CoPtRu2Al4 (P4mm), on the lattice of CoPtNi2Al4; PBEsol+DMFT; largest lasting moment of a d shell in the paramagnet: 0.190 μB; largest instantaneous moment of a d shell: 1.343 μB; mass enhancement of the quasiparticles: 1.244